Formula	Space group	Functional	V/N [Å³/atom]
Ti11Rh4Pd9	Cmmm, #65	r²SCAN	15.4
Cs2K3NpO6	C2/m, #12	r²SCAN	21.0
CoIrPt	I4mm, #107	r²SCAN	13.6
Cs3Pm2AcTe6	C2/m, #12	r²SCAN+rVV10	42.3
Ca2Cu4GeAs3	P-4m2, #115	r²SCAN	17.4
Tl2UTe2Br2	P-1	r²SCAN+rVV10	36.2
Ba2LaFeO5	P21/c	r²SCAN+U	17.6
Sc3Mg2Zr3	Immm	r²SCAN	23.5
Cu10GaAl6	P-31m, #162	r²SCAN	13.0
Y2Rh5ZnGa2	P4/mbm, #127	r²SCAN	16.4
TiTcCoGe	F-43m, #216	r²SCAN	13.1
IrBi2	P21/c	r²SCAN+rVV10	24.7